DFT results

With r²SCAN+rVV10, we obtain for a surface Si atom (bonded to 3 Si, and to In of the adsorbate; 0.2 Å below the adsorbate-free surface's top heavy atom; one of 2 alike) beside intact adsorbed InCl3 on clean Si(100)-p(2×2) surface with asymmetric dimers (surface coverage 0.85 nm⁻²) (remark: partly dissociated, with a bond stretched by over 18%; at best metastable, as a reacted form is lower) a shortest bond length Si-Si of 2.37 Å, a longest bond length Si-Si of 2.43 Å and a bond length Si-In (to the adsorbate) of 2.79 Å.

Calculations on the gas-phase reaction [Ba(OH)2]2 → 2 Ba(OH)2 with a collision-limit estimate on ωB97M(2)//PBE0-D3(BJ) (remark: not checked against measurements) yield a log10 of an upper bound on the high-pressure rate constant in s⁻¹ (200 °C) of -6.5, a log10 of an upper bound on the high-pressure rate constant in s⁻¹ (300 °C) of -2.4 and a log10 of an upper bound on the high-pressure rate constant in s⁻¹ (400 °C) of 0.5.

With HSE06 on r²SCAN geometries, we obtain for an O atom (bonded to 4 In; 2.93 Å from the defect) at interstitial H (charge +1; as a hydroxyl; nearest metals In at 2.5 Å, In at 2.6 Å, In at 2.6 Å, In at 2.9 Å and In at 3.1 Å) in amorphous In-Ga-Zn oxide (In:Ga:Zn = 10:1:1) (remark: such values missed their lab check; a learned potential made the glass) a quadrupole coupling C_Q of ¹⁷O of 2.12 MHz.

With DFT (r2SCAN), we obtain for a Zn atom (bonded to 4 O; 3.77 Å from the defect) at an O vacancy (charge 0; the missing O was bonded to 2 In and 2 Zn; nearest metals Zn at 1.7 Å, In at 1.8 Å, In at 2.0 Å, Zn at 2.4 Å and Zn at 3.1 Å) in a-In–Ga–Zn–O with cation ratio In:Ga:Zn = 5:1:6 (remark: not checked against measurements; a learned potential made the glass; with the core hole its sign may differ) an initial-state Zn 1s binding-energy shift (relative to its element's mean in the defect-free film) of -0.66 eV and an initial-state Zn 1s binding-energy shift (relative to the same atom without the defect) of 0.02 eV.